DFT results

27R-SiC (R3m) by DFT-r2SCAN -> lattice thermal conductivity along a at 300 K by the Boltzmann equation in r2SCAN 398.86 W/(m K), lattice thermal conductivity along b at 300 K by the Boltzmann equation in r2SCAN 398.86 W/(m K), lattice thermal conductivity along c at 300 K by the Boltzmann equation in r2SCAN 302.85 W/(m K), free path beyond which half of the heat is carried at 300 K by the Boltzmann equation in r2SCAN 658.3 nm, mean lattice thermal conductivity with one isotope of each element at 300 K by the Boltzmann equation in r2SCAN 413.94 W/(m K), share of the heat-carrying phonons' scattering that is by four-phonon collisions at 300 K by the Boltzmann equation in r2SCAN 1.0 %; vs measured: SiC (4H, P63mc): thermal conductivity = 345 W/(m K) (single crystal, along c, 300 K, semi-insulating); SiC (6H, P63mc): thermal conductivity = 4.9 W/(cm K) (single crystal, in the basal plane, 300 K, n-type, N impurity 1e17 per cm3, longitudinal heat flow)
Cd2Ta2O7 (Fd-3m), (331) surface by DFT-r2SCAN -> surface energy 1.43 J/m2
hexagonal PtPb, spin-orbit: if heavy by the bands' velocities (r²SCAN, with PBEsol's spin-orbit correction) -> plasma energy in r2SCAN, with any correction for spin-orbit coupling 6.32 eV
Heusler Co2NbAl (Fm-3m) by DFT-r2SCAN -> energy of formation -0.46 eV/atom
BiAuO2 (P21/m) by r²SCAN with the gap of HSE06, with independent particles -> highest principal long-wave refractive index 2.56, energy of the single oscillator that stands for its dispersion 5.5 eV
magnesium hafnium nitride (MgHf$_3$N$_4$) (Pm$\bar{3}$m, #221), (100) face by DFT-r2SCAN -> surface energy 1.61 J/m2
Cu$_2$Ga$_2$Se$_3$S (C2, #5) by HISS -> theoretical band gap by HISS 2.04 eV, theoretical excess of the least direct gap over the band gap by HISS 0.00 eV; vs measured: CuGaS0.5Se1.5 (alloy, I-42d): optical gap = 1.67 eV (absorption)
HfTiC2 (R-3m) by DFT-r2SCAN -> volume 11.3 Å³/atom
Tl2BaTe2 (P-3m1), temperature: 300 by r²SCAN+rVV10 -> lattice thermal conductivity along c at 300 K by the Boltzmann equation in r2SCAN 0.64 W/(m K)
CuMn2O6 (P-31m) by r²SCAN+U -> density 5.26 g/cm³, energy above competing phases 151 meV/atom, states at Fermi level 0.41 per eV per atom
CaGe$_4$O$_9$ (C2, #5) by DFT-r2SCAN -> lattice thermal conductivity in its best direction at 300 K by the Boltzmann equation in r2SCAN 7.72 W/(m K)
calcium iridium silicide (CaIr$_4$Si$_3$) (P4/mmm, #123) by DFT-r2SCAN -> product of λ and the phonons' mean square energy in r2SCAN 189 meV², logarithmic mean energy of the phonons that couple in r2SCAN 16.8 meV
Cd$_2$Zn$_2$Te$_3$Se (C2, #5), temperature: 300 by DFT-PBEsol -> lattice thermal conductivity along c at 300 K by the Boltzmann equation in PBEsol 4.85 W/(m K)
indium aluminum nitride (InAl$_7$N$_8$) (Cm, #8), (021) face by DFT-r2SCAN -> surface energy 2.16 J/m2
NiZnAl4 (I41/amd) by DFT-r2SCAN -> energy of formation -0.27 eV/atom
zirconium tin oxide (ZrSnO$_4$) (P2/c, #13), temperature: 900, bands: hse06, carriers: electrons, doping: 19 by AMSET without the carriers' screening of phonons (r²SCAN's bands fitted to HSE06's, with spin-orbit coupling) -> mobility of electrons at 900 K by AMSET 3 cm²/(V s), mobility of electrons at 900 K by AMSET along the second-best axis 4 cm²/(V s), share of polar phonons in the pure crystal's scattering of electrons at 900 K 96 %, rate at which polar phonons scatter electrons in the pure crystal at 900 K 570.7 per ps, mobility with 10¹⁹ electrons per cm³ at 900 K by AMSET 3 cm²/(V s), conductivity with 10¹⁹ electrons per cm³ at 900 K by AMSET 5 S/cm
Cu2ZnGeTeS3 (Cm) by DFT-r2SCAN -> lattice thermal conductivity along a at 300 K by the Boltzmann equation in r2SCAN 7.34 W/(m K), lattice thermal conductivity along b at 300 K by the Boltzmann equation in r2SCAN 5.88 W/(m K), lattice thermal conductivity along c at 300 K by the Boltzmann equation in r2SCAN 6.63 W/(m K), free path beyond which half of the heat is carried at 300 K by the Boltzmann equation in r2SCAN 133.6 nm, mean lattice thermal conductivity with one isotope of each element at 300 K by the Boltzmann equation in r2SCAN 6.62 W/(m K), share of the heat-carrying phonons' scattering that is by four-phonon collisions at 300 K by the Boltzmann equation in r2SCAN 12.5 %
Zn(N3)2 (C2), (100) surface by DFT-r2SCAN -> surface energy 0.37 J/m2
PaRhAl5 (P4/mmm), (113) surface by DFT-r2SCAN -> surface energy 1.71 J/m2
Lu$_2$(CN$_2$)$_3$ (R$\bar{3}$c, #167) by DFT-r2SCAN -> density 4.67 g/cm³, energy above competing phases -158 meV/atom, cohesive energy 6.39 eV/atom
sulvanite-type Cu3VTe4 (P-43m) by DFT-HSE06 -> theoretical least direct gap 1.35 eV, theoretical band gap with spin-orbit coupling 1.05 eV
cubic BAs (F-43m) by Meep, on r²SCAN+rVV10 with the gap of HSE06 -> efficiency of a flat lens's zone at 365 nm 81.3 %
In$_2$AsP (I$\bar{4}$2d, #122) by HSE06+D3 -> highest vibration at Γ, without the longitudinal shift, in HSE06 342 cm⁻¹, share of the strongest infrared line in the strength of all, in HSE06 33 %, strength of the strongest infrared line in HSE06 405 km/mol per formula unit, strength per volume of all the infrared lines in HSE06 11.97 km/mol per Å³, frequency of the strongest infrared line in HSE06 315 cm⁻¹
barium strontium oxide (BaSr$_5$O$_6$) (C2/m, #12) by DFT-r2SCAN -> shear modulus 54 GPa, Young's modulus 135 GPa